Calculated properties

Ge5Se4Te (space group I4/mmm) by HSE06 -> average volume per atom 23.1 Å^3/atom
ZnSiPSb (space group Cc, monoclinic) by r²SCAN -> directionally averaged hole effective mass (harmonic mean) 0.198 mₑ, highest Gamma-point phonon wavenumber of the calculated cell 457.4 1/cm
MoAg2 (space group R-3m, rhombohedral) by RPA@r2SCAN -> formation energy per atom 0.40 eV atom⁻¹
AlGa3N2AsSb (space group Pmm2) by PET-MAD-S 1.6 (machine-learned potential) -> bulk elastic modulus 95 GPa